## HfF4(100), reaction Hf* + 4 F* + 2 CF3COOH(g) → Hf vacancy + HfF2(CF3COO)2(g) + 2 HF(g) at a top Hf atom (originally bonded to 6 F), 1.52 nm² cell
r2SCAN+rVV10 results
remark: this method missed its lab check on which materials etch
ΔE_overall per atom removed: 4.01 eV

## fluorinated α-Al₂O₃(0001) with 15.3 F/nm², reaction Al* + 3 F* + 2 PMe3(g) → Al vacancy + AlF3(PMe3)2(g) at a top Al atom (originally bonded to 3 O and 3 F), 1.37 nm² surface cell
ωB97M-V//r2SCAN+rVV10 results
remark: not checked against measurements
ΔE_overall per atom removed: 2.55 eV

## HfF₄(100) facet, reaction Hf* + 4 F* + 2 CH3OH(g) → Hf vacancy + HfF2(OCH3)2(g) + 2 HF(g) at a top Hf atom (originally bonded to 6 F), 1.52 nm² surface cell
HSE06-D3(BJ)//r2SCAN+rVV10 results
remark: r2SCAN+rVV10 missed its lab check on which materials etch
ΔE_overall per atom removed: 3.94 eV

## α-AlF₃ (11-20) surface, reaction Al* + 3 F* + 3 SiH4(g) → Al vacancy + AlH3(g) + 3 SiH3F(g) at a top Al atom (originally bonded to 5 F), 1.39 nm² surface cell
ωB97M-V//r2SCAN+rVV10 results
remark: r2SCAN+rVV10 missed its lab check on which materials etch
ΔE_overall per atom removed: 5.80 eV

## fluorinated w-ZnO(10-10) (11.9 F/nm²), reaction Zn* + 2 F* + 2 CH3CN(g) → Zn vacancy + ZnF2(CH3CN)2(g) at a top Zn atom (originally bonded to 4 F and 1 O), 1.34 nm² surface cell
r2SCAN+rVV10 results
remark: not checked against measurements; the surface is metastable, as it has a lower form
ΔE_overall per atom removed: 1.49 eV

## fluorine-terminated m-ZrO₂(-111) with a F surface density of 18.0 nm⁻², reaction Zr* + 4 F* + 3 SiCl4(g) → Zr vacancy + ZrFCl3(g) + 3 SiFCl3(g) at a top Zr atom (originally bonded to already come out onto the surface, 6.4 Å from its site, and has 6 F), 1.33 nm² supercell with the surface rebuilt
HSE06-D3(BJ)//r2SCAN+rVV10 results
remark: r2SCAN+rVV10 missed its lab check on which materials etch; the surface has many rebuilt forms, and lower ones may exist; the surface is metastable, as it has a lower form
ΔE_overall per atom removed: 1.59 eV

## In₂O₃(s) (space group Ia-3), etch reaction 1/2 In2O3(s) + 3 HCl(g) + DME(g) → InCl3(DME)(g) + 1.5 H2O(g) (DME = 1,2-dimethoxyethane)
RPBE//r2SCAN+rVV10 results
remark: only r2SCAN+rVV10 has a lab check's verdict; the last uptake includes an O atom's return to its site
ΔE_overall per atom removed: -1.66 eV

## amorphous HfO2 with 6.7 F per nm², reaction Hf* + 4 F* + 2 Sn(acac)2(g) → Hf vacancy + HfF2(acac)2(g) + 2 SnF(acac)(g) at a top Hf atom (originally bonded to 5 F and 1 O), 1.19 nm² cell
RPBE//r2SCAN+rVV10 results
remark: r2SCAN+rVV10 missed its lab check on which materials etch; one patch of a glass that a learned potential made; the surface is metastable, as it has a lower form
ΔE_overall per atom removed: 0.57 eV

## MnCl₂(s) (space group R-3m), etch reaction MnCl2(s) + CH4(g) → MnCl(CH3)(g) + HCl(g)
r2SCAN+rVV10 results
ΔE_overall per atom removed: 4.39 eV

## bulk InF3 (space group R-3c), etch reaction InF3(s) + 2 PMe3(g) → InF3(PMe3)2(g)
rev-vdW-DF2//r2SCAN+rVV10 results
remark: only r2SCAN+rVV10 has a lab check's verdict
ΔE_overall per atom removed: 0.40 eV

## fluorinated β-Ga₂O₃(010), θ(F) = 11.6 nm⁻², reaction Ga* + 3 F* + Hacac(g) → Ga vacancy + GaF2(acac)(g) + HF(g) at a top Ga atom (originally bonded to 3 F and 2 O), 1.37 nm² surface cell
rev-vdW-DF2//r2SCAN+rVV10 results
remark: r2SCAN+rVV10 missed its lab check on which materials etch; the surface is metastable, as it has a lower form
ΔE_overall per atom removed: 3.07 eV

## MgCl₂(s) (space group R-3m), etch reaction MgCl2(s) + iPrOH(g) → MgCl(OiPr)(g) + HCl(g)
r2SCAN+rVV10 results
ΔE_overall per atom removed: 3.55 eV